DFT results

compound & space group & case & method & remark & result \\
\hline
SnSSe & P2/m & +2% uniaxial strain along [001] & SevenNet-l3i5+D3(BJ) (machine-learned potential) & - & strain energy 2.286 meV/atom; axial stress under uniaxial loading (tensile positive) 1.483 GPa \\
BaSrTi$_2$O$_6$ (BST50) & P4/mmm, tetragonal & - & r2SCAN & - & V/N 12 Å^3/atom \\
HfTiVN$_3$ & P3m1, trigonal & +1.6% biaxial strain in the (11-20) plane, other dimensions held & PBEsol & doubtful & calculated band gap 0.0 eV \\
CuTaS$_3$ & Pnma, orthorhombic & - & PBEsol & - & maximum first-shell bond length around tantalum 2.754 Å \\
C$_3$Si$_5$ & Pm, monoclinic & - & PBEsol & - & calculated band gap 0.0 eV \\
TaNb$_2$P$_3$ & Immm, orthorhombic & - & MACE-MPA-0 (machine-learned potential) & - & minimum optical phonon frequency ω$_{min}$ at the Γ point (imaginary modes negative) -81.75 cm^-1 \\
NaBeAs & P6$_3$/mmc, hexagonal & - & PBE & - & enthalpy of formation -0.4 eV per atom \\
Ba$_2$YAg$_3$O$_6$ & P4/mmm, tetragonal & - & PW91 & doubtful: it includes the strain energy of another functional's geometry & enthalpy of formation -1.7 eV per atom \\